At the HSE12s level, LaThPt4Si4 in C2/m shows a density of states within about 0.4 eV of the Fermi level of 0.413 states/eV per atom.
At the HISS level, La2IrPd in Fm-3m shows a density of states within about 0.4 eV of the Fermi level of 0.468 states/eV per atom.
According to r²SCAN+D3(BJ)+SOC, V_Ge^{0} (5-fold site) in Sr2Pt4AlGe3 in P-4m2 (supercell of 30 atoms) has a density of states within about 0.4 eV of the Fermi level of 0.472 states/eV per atom.
At the DFT-PBEsol level, As_Si (9-fold site) in Nb5Si3 in Fmmm (1/12 substitution) shows a density of states within about 0.4 eV of the Fermi level of 0.459 states/eV per atom.
According to hybrid DFT (HSE06), Y_Ba in Ba2ZnAl7 in P-4m2 (1/8 substitution) has a density of states within about 0.4 eV of the Fermi level of 0.224 states/eV per atom.
At the optB88-vdW level, In3AlN2P2 in P3m1 shows a density of states within about 0.4 eV of the Fermi level of 0.071 states/eV per atom.
According to HSEsol, V_Co^{0} in TaRuCo in P6_3/mmc (supercell of 36 atoms) has a density of states within about 0.4 eV of the Fermi level of 0.376 states/eV per atom.
At the optB88-vdW level, Zr3Ti5N8 in R-3m shows a density of states within about 0.4 eV of the Fermi level of 0.407 states/eV per atom.
At the HISS level, CaCuSb in P63/mmc shows a density of states within about 0.4 eV of the Fermi level of 0.031 states/eV per atom.
At the SOGGA level, LaAu2ZnAl in F222 shows a density of states within about 0.4 eV of the Fermi level of 0.618 states/eV per atom.
According to vdW-DF-cx, a neutral Ti-on-W antisite (next to 8 W) in TiW3 in Fm-3m (32-atom cell) has a density of states within about 0.4 eV of the Fermi level of 0.897 states/eV per atom.
According to DFT (r2SCAN), Mo_Zr in ZrNb3Fe8 in R3m (1/4 substitution) has a density of states within about 0.4 eV of the Fermi level of 0.844 states/eV per atom, a spin polarisation near the Fermi level of 22.61 %, a net spin moment of the cell of 68.67 μB and a largest spin moment on one atom of 2.556 μB.
At the r²SCAN+D3(BJ) level, Vac_N^{0} (site 3 of 3) in Nb4VC2N3 in P3m1 (supercell of 40 atoms) shows a density of states within about 0.4 eV of the Fermi level of 0.443 states/eV per atom.
According to DFT (r2SCAN), La3Pt4Zn4 in C2/m has a density of states within about 0.4 eV of the Fermi level of 0.495 states/eV per atom.
According to DFT (LDA), Sr2MoWO6 in C2/m has a density of states within about 0.4 eV of the Fermi level of 0.345 states/eV per atom.
At the DFT (LDA) level, Pt_Mo in TiMoSi in Pnma (1/8 substitution) shows a density of states within about 0.4 eV of the Fermi level of 0.612 states/eV per atom.